Pb<sub>5</sub>CdS<sub>6</sub> (010) surface (C2/m, no. 12), 12.3 Å slab / HISS+SOC (remark: doubtful: it includes the strain energy of another functional's geometry) / surface formation energy 0.23 J m-2
La<sub>2</sub>LuScO<sub>6</sub> (11-20) surface (P-6m2, no. 187), 5.6 Å slab / PBEsol / electron affinity 1.71 eV
K4H3F (I4/mmm), (100) surface, 8.2 Å film / SevenNet-0+D3(BJ) (machine-learned potential) / surface formation energy 0.24 J m-2
CaTiIr2Ge (I-4m2) / r²SCAN / unit-cell parameter a 4.051 angstrom / unit cell dimension c 11.26 angstrom
Li2O (P42/mnm), (101) surface, 10.0 Å film / r²SCAN / valence band maximum below the vacuum level 4.17 eV
BaAuAgGe2 (I-4m2) / r²SCAN+SOC / heat of formation -0.45 eV atom⁻¹
AgFeI<sub>4</sub> (I-4, no. 82) / PBEsol (remark: not the ground state) / elastic constant C<sub>33</sub> 15.01 GPa / elastic constant C<sub>44</sub> 6.71 GPa / largest local spin magnetic moment μ<sub>spin</sub> 3.477 Bohr magnetons / polycrystalline Poisson's ratio ν (Hill average) 0.262
CsCaSbBr6 (P312), As substituting for Sb, 25% As / HSE06 / calculated widest band gap in the vicinity of the Fermi level 3.823 eV / calculated energy of the lowest unoccupied state relative to the highest occupied state 3.823 eV
CaPt<sub>6</sub>B<sub>2</sub> (P-31m, no. 162) / PBEsol / average DOS within approximately ±0.4 eV of the Fermi level 0.294 states/eV per atom
Ba<sub>3</sub>SrSn<sub>2</sub>O<sub>8</sub> (Amm2, no. 38) / PBEsol / heat of formation -2.49 eV atom⁻¹
MgYSc (100) surface (P4/nmm, no. 129), 8.4 Å slab / r²SCAN / WF 3.17 eV
Gd<sub>2</sub>ZrO<sub>5</sub> (001) surface (Cmcm, no. 63), 5.4 Å slab / r²SCAN+SOC / valence band maximum below the vacuum level 4.06 eV
Ga<sub>4</sub>TeS<sub>3</sub> (Cm, no. 8), iodine on the sulfur site (I<sub>S</sub>) (site 1 of 3), on 1 of 12 sublattice sites / vdW-DF3-opt1 (remark: doubtful: it includes the strain energy of another functional's geometry) / substitutional energy 1.54 eV
La6P5S (C2/m), (010) surface, 12.6 Å film / optB88-vdW / calculated VBM–CBM gap 0.00 eV
Zn<sub>6</sub>STe<sub>5</sub> (Pm, no. 6), copper on the zinc site (Cu<sub>Zn</sub>) (site 5 of 6), on 1 of 12 sublattice sites / PBEsol / substitutional energy 0.97 eV
TiMnSe<sub>4</sub> (C2/m, no. 12), two-dimensional crystal, 2 monolayers / vdW-DF / net magnetization 0.50 μB/atom
CaInGaF<sub>6</sub> (P312, no. 149), magnesium on the indium site (Mg<sub>In</sub>), 25% Mg substitution / PBEsol / M<sub>tot</sub> per cell 1 Bohr magnetons
Rh<sub>3</sub>Cu (11-20) surface (P-6m2, no. 187), 4.0 Å slab / HSE12 (remark: doubtful: it includes the strain energy of another functional's geometry) / surface formation energy 1.96 J m-2
La2CrAl3 (P63/mmc) / HSE06 (remark: doubtful: it includes the strain energy of another functional's geometry) / heat of formation -0.43 eV atom⁻¹
EuSnF<sub>7</sub> (100) surface (P2<sub>1</sub>, no. 4), 11.8 Å slab / SOGGA / net magnetization 0.67 μB/atom
InGa<sub>2</sub>Al<sub>2</sub>P<sub>5</sub> (010) surface (Cm, no. 8), 3.9 Å slab / HISS (remark: doubtful: it includes the strain energy of another functional's geometry) / surface formation energy 0.74 J m-2
YSi<sub>3</sub> (I4/mmm, no. 139), cadmium on the yttrium site (Cd<sub>Y</sub>) (site 2 of 2), on 1 of 8 sublattice sites / r²SCAN (remark: doubtful) / substitutional energy 3.39 eV
Ti<sub>4</sub>Mo (100) surface (I4/m, no. 87), 3.6 Å slab / HSE06 / calculated VBM–CBM gap 0.00 eV
SrLaPt2P2 (P-3m1), (11-20) surface, 8.3 Å film / PBEsol / average DOS within approximately ±0.2 eV of the Fermi level 0.647 states/eV per atom
Hf<sub>3</sub>Zr<sub>3</sub>VBi<sub>2</sub> (P31m, no. 157), neutral zirconium-on-bismuth antisite (Zr<sub>Bi</sub>), pure-element reservoirs, 27-atom supercell / SevenNet-l3i5 (machine-learned potential) / ΔE<sub>f</sub> 1.69 eV
Pd<sub>5</sub>Au<sub>4</sub>Ag<sub>2</sub> (100) surface (P-1, no. 2), 14.3 Å slab / LDA / WF 5.22 eV
Ba<sub>6</sub>RhSb<sub>2</sub> (P31m, no. 157), neutral missing barium atom (V<sub>Ba</sub>) (12-fold site), pure-element reservoirs, 27-atom supercell / SevenNet-0 (machine-learned potential) / ΔE<sub>f</sub> 1.04 eV
Mg<sub>8</sub>Au<sub>3</sub>Sn<sub>2</sub> (Cmmm, no. 65) / optB88-vdW / calculated VBM–CBM gap 0.00 eV
MgCuAs (10-10) surface (P6<sub>3</sub>mc, no. 186), 17.7 Å slab / vdW-DF (remark: doubtful: it includes the strain energy of another functional's geometry) / surface formation energy 0.95 J m-2
LiCoPO<sub>4</sub> (C2/c, no. 15), neutral missing oxygen atom (V<sub>O</sub>) (3-fold site), 42-atom supercell / PBEsol / M<sub>tot</sub> per cell 18 Bohr magnetons / largest local spin magnetic moment μ<sub>spin</sub> 2.566 Bohr magnetons
AsSe<sub>2</sub> (C2/m, no. 12), two-dimensional crystal, 2 monolayers / optB88-vdW (remark: doubtful) / valence band maximum below the vacuum level 5.00 eV
Ag<sub>3</sub>MnF<sub>7</sub> (Cm, no. 8) / PBEsol / calculated VBM–CBM gap 1.10 eV